Computed values

We ran transition-state theory on HSE06-D3(BJ)//r²SCAN+rVV10 on the reaction O-H* + Hf(NMe2)4 → O-Hf(NMe2)3* + HNMe2 (Hf(NMe2)4 = tetrakis(dimethylamido)hafnium) at a full inhibitor layer of (dimethylamino)dimethyl(octyl)silane (bound by SiMe2(nOct)(NMe2) + H* → SiC10H23* + C2H7N; 2.8 per nm²), less one molecule per cell, on amorphous SiO2 surface with an OH density of 4.1 nm⁻² (lateral cell area 1.45 nm², under 10 Pa of gas) (remark: not checked against measurements; one patch of a glass that a learned potential made; the reference layer relaxed to a lower form; the slab has a lower form; with estimated vibrations) and found that its Arrhenius activation energy of the reaction from the adsorbed state at 250 °C is 0.72 eV, its log10 of the first-order rate constant for reaction of the adsorbed species, in s⁻¹, at 250 °C is 1.9, its lg(k_rev/s⁻¹), T = 250 °C is 2.4 and its log10 of the probability of reaction per gas-surface collision at 250 °C is -10.1. When the reaction MoCl5 → MoCl4* + Cl* at a full inhibitor layer of butylphosphonic acid (bound by BuPO3H2 → PC4H10O3* + ½ H2; 5.2 per nm²), less one molecule per cell, on bare c-TaN(100) (distorted) (lateral cell area 1.54 nm², under 10 Pa of gas) is calculated with transition-state theory on optB88-vdW//r²SCAN+rVV10 (remark: not checked against measurements; each molecule is taken to wait as the bound ion; from a constrained structure, not a true saddle; its electronic state is in doubt; the adsorbed precursor is ionized, so this holds only at about one per cell; the ideal slab's distortion is peculiar to this cell; the product can fall back, so it assumes a further step that takes 1 s; the reference layer relaxed to a lower form; the top may be a constrained point on the way into the layer; with estimated vibrations), the log10 of the net rate per site in s⁻¹ at 250 °C, ignoring competing reactions is -3.7, the log10 of the net rate per site in s⁻¹ at 400 °C, ignoring competing reactions is -3.5 and the log10 of the net rate per site in s⁻¹ at 550 °C, ignoring competing reactions is -3.6.